Q: What does DFT-HSE06 give for IrHfLiGe (space group F-43m)?
A: The energy of formation is -0.91 eV per atom.

Task: estimate the DFT-PBEsol result for NaBaSrO6At (space group F-43m).
Answer: energy of formation -1.78 eV per atom

Task: estimate the DFT-r2SCAN result for Hf2OBr5 (space group I4/mmm).
Answer: energy of formation -1.83 eV per atom

Q: What does DFT-r2SCAN give for SnAl2ZnN4 (space group Cm)?
A: The energy of formation is -0.80 eV per atom.